compound & system & method & H-H distance (forming bond) [Å] & H-H Mayer bond order (forming bond) \\
\hline
transition state of the gas-phase protolysis TaH3Cp2 + CH3C(O)OH → TaH2(CH3C(O)O)Cp2 + H2 & singlet path & ωB97X-D3(BJ) & 1.05 & 0.35 \\